Simulation summary

When ZnPd₃Sr₂Ge₄ (P4̄m2, tetragonal) (uniaxial [001] strain of -0.5%) is calculated with r²SCAN+SOC, the V/N is 19.8 Å^3/atom. We ran PET-OMat-S (machine-learned potential) on Cd₂Li₂PSb (R3m, rhombohedral) and found that its V/N is 22.3 Å^3/atom.